crystal	case	method	remark	BE(Zn 2p3/2) relative to E_vac of the surface prior to adsorption (single-line experimental calibration) [eV]
hydroxylated w-ZnO(0001) with a bridging OH coverage of 5.6 nm⁻²	surface Zn atom (bonded to 4 O; 1.2 Å below the adsorbate-free surface's top heavy atom) beside intact adsorbed H2S, coverage 0.92 per nm²	r2SCAN ΔSCF on r2SCAN+rVV10 geometries	its lab check passed, but had no case like this; the slab has an unscreened polarization field; the slab's own field lowers the top's lines by roughly 0.2 eV against the substrate's; its calibration, in a metal, may not carry over; at best metastable, as a reacted form is lower; a bond of the surface opens	1024.10